- CaAgTeI (space group R-3m, no. 166): PET-OMat-S+D3(BJ) (machine-learned potential) bulk modulus K 25 GPa
- WGeSi (space group F222, no. 22): PBEsol bulk modulus K 209 GPa
- LaPdBi (space group F-43m): PET-OMAD-S (machine-learned potential) bulk modulus K 65 GPa
- Cs3SeO4H (space group P-43m, no. 215): MACE-MPA-0 (machine-learned potential) bulk modulus K 19 GPa
- In3GaSb4 (space group P-43m): BEEF-vdW bulk modulus K 35 GPa
- HfAuPtZn (space group F-43m): PBEsol bulk modulus K 176 GPa
- Cd5ZnSe3Te3 (space group P3m1, no. 156): Stillinger-Weber (force field) bulk modulus K 49 GPa
- TaNiGa (space group P-6m2): MACE-MPA-0 (machine-learned potential) bulk modulus K 196 GPa
- CaNiSi (space group P4/nmm, no. 129): PBEsol bulk modulus K 68 GPa
- Ru3Ga (space group Fm-3m, no. 225): LDA bulk modulus K 280 GPa
- Nb2AsP (space group R3m, no. 160): PBEsol bulk modulus K 173 GPa
- TaNbV (space group Imma, no. 74): PET-OMAD-S (machine-learned potential) bulk modulus K 172 GPa